{"compound": "(10-10) α-quartz SiO₂ bearing 7.6 vicinal OH groups per nm²", "system": "etch step (*O)2Si(OH)2 + H2O(g) → (*O)Si(OH)3 + *OH (H2O breaking the Si-O back bond; once the site has reacted with 1 H2O), cell area 1.31 nm²", "method": "HSE06-D3(BJ)//r2SCAN+rVV10", "calculated initial thin-slab band gap including surface states [eV]": 7.45, "vacuum-aligned HOMO level of the starting slab [eV]": -9.45, "vacuum-referenced lowest unoccupied eigenvalue of the slab prior to the step [eV]": -2.00, "calculated Eg of the thin slab at the TS, surface states included [eV]": 7.08, "calculated band gap of the thin slab with adsorbed products, including surface states [eV]": 7.41}